r2SCAN meta-GGA predicts that polar orthorhombic (Pca21) ZrO2 with Sr on 6.25% of the cation sites and compensating vacancies on 3.12% of the O sites ((001) film at 0% biaxial strain, one quasi-random Zr30Sr2O62 cell) (remark: not checked against measurements) has a mean static permittivity (at fixed strain) of 26.6, a static permittivity normal to the film (at fixed strain) of 29.7, a mean optical permittivity of 4.90, a static permittivity along the long axis a (at fixed strain) of 23.2, a static permittivity along b (at fixed strain) of 26.7 and a static permittivity along the polar axis c (at fixed strain) of 29.7.
harmonic transition-state theory on optB88-vdW//rev-vdW-DF2 gives the reaction [CH3][N]1[Si]2[N]([CH3])[C]12[CH3]* → cyclo[C(CH3)(NCH3)N(CH3)Si]* on Ir(111) (remark: the same calculation in rev-vdW-DF2 missed its lab check on barriers; only an estimate, as no saddle converged; further bonds break past the saddle) a log10 of the forward rate constant in s⁻¹ (200 °C) of -1.8, a log10 of the forward rate constant in s⁻¹ (300 °C) of 0.4, a log10 of the forward rate constant in s⁻¹ (400 °C) of 1.9 and a log10 of the backward rate constant in s⁻¹ (300 °C) of 9.1.
r2SCAN+rVV10//rev-vdW-DF2 predicts that the reaction HCO* → CH* + O* on Co(0001) (remark: the same calculation in rev-vdW-DF2 missed its lab check) has an activation barrier from the adsorbed reactant of 0.76 eV.
ωB97M-V//ωB97X-D3(BJ) gives the dissociative attachment process e + Si(GeH3)F3 → F + Si(GeH3)F2⁻ in the gas phase (remark: not checked against measurements) a thermochemical threshold energy at 0 K of 4.59 eV.
r2SCAN+rVV10 predicts that the reaction Ru(CO)3(tmm·H)* + H2 → Ru(CO)2(tmm·H)(H2)* + CO on amorphous SiO2 (4.1 OH per nm²) with Ru(tmm)(CO)3 chemisorbed as O-Ru(CO)3(tmm·H)* via H transfer from O-H* to the tmm ligand (in-plane cell area 1.45 nm²) (remark: one patch of a glass that a learned potential made; the slab has a lower form) has a length of the new Ru-H bond in the product of 1.80 Å.
HSE06 hybrid DFT gives V_O near the m-ZrO2(001)/a-SiO2 interface (at a depth of 0.6 Å in amorphous SiO2 from interface 1, with 1 Si and 1 Zr nearest neighbors) (remark: one site in one model; shallow levels aren't counted) a stable charge with the Fermi level at the VBM of monoclinic ZrO2 of 2 e and a stable charge with the Fermi level at the CBM of monoclinic ZrO2 of -1 e.
ωB97M-V//ωB97X-D3(BJ) predicts that gaseous NsBu2 (name: di-sec-butylaminyl radical) has a change in the cation's energy on relaxing from the neutral's geometry (the cation is rearranged) of -4.12 eV and a change in the anion's energy on relaxing from the neutral's geometry of -0.17 eV.
HSE06 ΔSCF on r2SCAN geometries gives an In atom (neighbours O at 2.07, 2.10, 2.13, 2.15 and 2.38 Å; nearest metal Ga at 3.10 Å) in amorphous In-Ga-Zn oxide (In:Ga:Zn = 1:1:2) (defect-free, quenched sample 3) (remark: not checked against measurements; a learned potential made the glass) a core-level In 3d binding-energy shift (relative to its element's mean in the defect-free film) of 0.12 eV.